Compound  Symmetry  Theory  Result
ScKRbSbTe4  No. 10  r2SCAN  elastic Debye temperature 200.9 K
ordered SrNi2Mg0.5Zn2.5  No. 65  PET-OMat-S (machine-learned potential)  transverse speed of sound in a polycrystal 2.376 km/s; elastic Debye temperature 304.4 K